DFT results

At the RPBE//rev-vdW-DF2 level, the reaction SiHCl3* → SiHCl2* + Cl* on Cu(111) (remark: the reactant is unbound in this method, so this means little) shows a reaction barrier measured from the adsorbed reactant of 1.17 eV.
According to harmonic transition-state theory on rev-vdW-DF2, dissociation of adsorbed AlH(N(CH3)3) into adsorbed AlH and adsorbed N(CH3)3 on Al/Ir-terminated IrAl(110) (remark: this method missed its lab check on barriers; the saddle has no imaginary mode on a rigid slab) has a log10 of the site-normalized backward rate constant in s⁻¹ at unit coverages, 300 °C of 7.4.
According to HSE06 ΔSCF on r2SCAN+rVV10 geometries, a Cl atom (bonded to O and Zr of the surface; accepting an H bond from O) of reacted Cl2 (split into Cl (on Zr) and ClHO (with OH from the slab, on Zr)) on hydroxylated monoclinic ZrO2(-111), with 4.5 bridging OH per nm² (coverage 0.75 per nm²) (remark: not checked against measurements; other products may be lower; less sure, as electrons probably drifted into a level that the hole pulls down) has a Cl 2p3/2 BE shift (reference: Cl attached to Cl in Cl2 vapor) of -2.00 eV.
According to HSE06, a Si dangling bond (backed by two C and one N) near the interface of nitrided SiO2 on 4H-SiC(11-20) (0.7 Å into the 4H-SiC from interface 1) (remark: one site in one model; this method failed its lab check) has a defect effective U parameter centered on charge state 0 of 1.37 eV.
According to r²SCAN, the V_Au–C complex in cubic Al2Au in Fm-3m (C at a site neighboring 6 Al) (remark: not checked against measurements) has an interstitial C–vacancy binding energy without zero-point correction (positive = attractive) of 2.67 eV and an interstitial C–vacancy binding energy including zero-point energy (positive = attractive) of 2.72 eV.
According to r2SCAN+rVV10, the reaction Mo(MeCp)(CO)2(NO) → Mo(MeCp)(CO)(NO)* + CO* (Mo(MeCp)(CO)2(NO) = dicarbonyl(methylcyclopentadienyl)(nitrosyl)molybdenum) at a full inhibitor layer of butanethiol (bound by BuSH → C4H9* + S* + ½ H2; 2.7 per nm²) on clean (110) facet of W (surface cell area 1.48 nm²) (remark: the inhibitors move aside, over an unknown barrier) has a Mo–C distance between the reacting atoms in the transition state of 2.62 angstrom and a C–W distance between the reacting atoms in the transition state of 2.38 angstrom.
At the r2SCAN+rVV10 level, monoclinic (P21/c) HfO2 with Ti on 18.8% of the cation sites (stress-free, one quasi-random Hf26Ti6O64 cell) shows a Q_Bader(Ti), mean of 2.35 e, a Q_Bader(Hf), mean of 2.72 e and a Q_Bader(O), mean of -1.33 e.
According to optB88-vdW//rev-vdW-DF2, the reaction Ru(PhEt)(chd)* → Ru(chd)* + PhEt* on Ru(10-15) (PhEt: ethylbenzene, chd: 1,3-cyclohexadiene) (remark: the same calculation in rev-vdW-DF2 missed its lab check; a bond is so stretched that an adsorbate may be little more than its pieces; the barrier may be too low, as DFT didn't follow the whole path) has a reaction barrier measured from the adsorbed reactant of 0.07 eV.
At the HSE06 level, interstitial H in amorphous In-Ga-Zn oxide (In:Ga:Zn = 5:1:3) (remark: a learned potential made the glass; not checked against measurements; in r2SCAN it would probably ionise first at some sites; a larger cell would probably lower r2SCAN's barrier at some sites) shows a standard deviation over sites of the lowest single-hop migration barrier for H moving between metal atoms, charge state -1 of 0.35 eV.
According to transition-state theory on ωB97M-V//r2SCAN+rVV10, tetrakis(dimethylamido)hafnium adsorbed on a full inhibitor layer of butylamine (bound by BuNH2 → C4H11N*; 1.7 per nm²), less one molecule per cell, on amorphous Si3N4 film surface with NH2 and NH site densities of 4.3 and 4.3 nm⁻², respectively (surface cell area 1.16 nm²) (remark: not checked against measurements; one patch of a glass that a learned potential made; the slab has a lower form; with estimated vibrations) has an Arrhenius Ea for molecular desorption at 250 °C of 1.75 eV, a log10 k_des (k_des in s⁻¹) for desorption of the intact molecule at 150 °C of 3.0, a log10 k_des (k_des in s⁻¹) for desorption of the intact molecule at 250 °C of 6.9 and a log10 k_des (k_des in s⁻¹) for desorption of the intact molecule at 350 °C of 9.6.
At the RPBE//r2SCAN+rVV10 level, the reaction ethanedithiol → C2H5S2* + H* (by S-H scission, with the H going to the surface's N; ethanedithiol = 1,2-ethanedithiol) on clean TiN (100) facet (surface cell area 1.16 nm²) (remark: not checked against measurements) shows a ΔEr for forming the adsorbed products from the non-interacting reactants of -0.14 eV.
At the r2SCAN+rVV10//rev-vdW-DF2 level, Hf(BH4)4(s) (hypothetical P-43m molecular crystal with the packing of its Zr counterpart, primitive cell with Z = 1) (remark: the same calculation in rev-vdW-DF2 missed its lab check on differences between like compounds; the crystal has an imaginary mode) shows a static energy of sublimation ΔE_sub, phonons and molecular vibrations excluded of 54.3 kJ/mol and a Δ_subH at 298 K of 50.1 kJ/mol.